Simulation summary

the reaction WCl6* → WCl5* + Cl* on Si-terminated tetragonal WSi2(112) precovered with 7.2 H per nm², 1.24 nm² cell by harmonic transition-state theory on optB88-vdW//rev-vdW-DF2 (remark: the same calculation in rev-vdW-DF2 missed its lab check on clean surfaces' barriers; the layer rearranges into a higher form than its reference, and a lower one may exist; a ligand has nearly left the adsorbed molecule; no saddle, and the path may rise further; may be too fast, as any rise to the separated fragments isn't counted) => log10 k<sub>f</sub>(200 °C) in s⁻¹ 10.3, log10 k<sub>f</sub>(300 °C) in s⁻¹ 10.7, log10 k<sub>f</sub>(400 °C) in s⁻¹ 11.0
the reaction Mo((CH3)3CN)2Cl2* → Mo((CH3)3CN)Cl2* + (CH3)3CN* on Mo(110) precovered with 14.3 Zn per nm², 1.75 nm² cell by harmonic transition-state theory on r2SCAN+rVV10//rev-vdW-DF2 (remark: the same calculation in rev-vdW-DF2 missed its lab check on clean surfaces' barriers; an adsorbed state may be short-lived; the barrier may be far too high, as the top wasn't joined to the reactant; no saddle, as the path falls straight to the products; may be too fast, as any rise to the separated fragments isn't counted) => log10 k<sub>f</sub>(200 °C) in s⁻¹ 1.1, log10 k<sub>f</sub>(300 °C) in s⁻¹ 3.1, log10 k<sub>f</sub>(400 °C) in s⁻¹ 4.4
the reaction CNH2* → NH2* + C* on Mo/Si-terminated tetragonal MoSi2(110) by harmonic transition-state theory on optB88-vdW//rev-vdW-DF2 (remark: the same calculation in rev-vdW-DF2 missed its lab check on barriers) => log10 k<sub>f</sub>(200 °C) in s⁻¹ 1.7, log10 k<sub>f</sub>(300 °C) in s⁻¹ 3.8, log10 k<sub>f</sub>(400 °C) in s⁻¹ 5.3, lg(k<sub>rev</sub>/s⁻¹) at 300 °C, site-normalised, unit coverages 0.4
reaction Ir(EtCp)(chd)* + O* → Ir(chd)* + cyclo[C(CH2CH3)(O)CHCHCHCH]* on Ir(211), chd: 1,3-cyclohexadiene by harmonic transition-state theory on rev-vdW-DF2 (remark: this method missed its lab check on barriers; an adsorbate's ring lies on the surface, and has nearly left its metal; a much lower path may exist; only an estimate, as no saddle converged) => log10 of the forward rate constant in s⁻¹ at 200 °C, per site at unit coverages -28.2, log10 of the forward rate constant in s⁻¹ at 300 °C, per site at unit coverages -21.1, log10 of the forward rate constant in s⁻¹ at 400 °C, per site at unit coverages -16.0
reaction Pt(MeCp)(CH3)* → Pt(CH3)* + (MeCp)* on Pt(111) by harmonic transition-state theory on r2SCAN+rVV10//rev-vdW-DF2 (remark: the same calculation in rev-vdW-DF2 missed its lab check on barriers; an adsorbate's ring lies on the surface, and has nearly left its metal) => log10 k<sub>f</sub>(200 °C) in s⁻¹ 8.2, log10 k<sub>f</sub>(300 °C) in s⁻¹ 9.1, log10 k<sub>f</sub>(400 °C) in s⁻¹ 9.8
Hf(NH<sub>3</sub>)Cl<sub>3</sub>* → HfCl<sub>3</sub>* + NH<sub>3</sub>* on Hf/N-terminated HfN(100) by harmonic transition-state theory on r2SCAN+rVV10//rev-vdW-DF2 (remark: the same calculation in rev-vdW-DF2 missed its lab check on barriers) => log10 k<sub>f</sub>(200 °C) in s⁻¹ 5.7, log10 k<sub>f</sub>(300 °C) in s⁻¹ 6.8, log10 k<sub>f</sub>(400 °C) in s⁻¹ 7.6, lg(k<sub>rev</sub>/s⁻¹) at 300 °C, site-normalised, unit coverages 7.5
reaction Ru(Me-amd)(CO)2* → Ru(Me-amd)(CO)* + CO* on Ru(0001), Me-amd: N,N'-dimethylacetamidinate by harmonic transition-state theory on RPBE//rev-vdW-DF2 (remark: a ligand is bound by another atom than usual) => log10 k<sub>f</sub>(200 °C) in s⁻¹ 9.9, log10 k<sub>f</sub>(300 °C) in s⁻¹ 10.5, log10 k<sub>f</sub>(400 °C) in s⁻¹ 10.9
dissociation of adsorbed C<sub>2</sub>H<sub>5</sub> into adsorbed CH<sub>3</sub> and CH<sub>2</sub> on Al/Cu-terminated η2-CuAl(001) (axis setting b < c < a) by harmonic transition-state theory on RPBE//rev-vdW-DF2 => log10 k<sub>f</sub>(200 °C) in s⁻¹ -12.0, log10 k<sub>f</sub>(300 °C) in s⁻¹ -7.6, log10 k<sub>f</sub>(400 °C) in s⁻¹ -4.5, lg(k<sub>rev</sub>/s⁻¹) at 300 °C, site-normalised, unit coverages -7.9